crystal & method & shortest P–Mo bond length between adsorbate and surface [angstrom] & d_P–H of the adsorbed species [angstrom] \\
\hline
PH adsorbed on Mo(110) & rev-vdW-DF2 & 2.39 & 1.43 \\